First-principles data

r2SCAN on HSE06 geometries gives the complex formed by a F interstitial and Cl replacing C (F_i–Cl_C) in 4H-silicon carbide (4H polytype, charge -1, spin 1/2, on the hexagonal site of C, about C1 symmetry, nucleus: Si with 4 C at 1.85 to 1.88 Å, 2.65 Å from the atom with the most spin) (remark: the isotropic part lacks core polarization) an A_iso(²⁹Si) of -39.9 MHz and a b(²⁹Si) (A∥ = a + 2b) of -1.26 MHz.
PBEsol on HSE06 geometries gives the complex formed by a Te substitutional and an Al substitutional (TeSi–AlSi) in diamond cubic silicon (Fd-3m) (charge 0, spin 1/2, about C3v symmetry, nucleus: Si with 4 Si at 2.35 to 2.36 Å, 5.76 Å from the atom with the most spin, mean of 6 alike) (remark: the cell is far too small for this state; the isotropic part lacks core polarization) an A_iso(²⁹Si) of -21.8 MHz and a b(²⁹Si) (A∥ = a + 2b) of -0.28 MHz.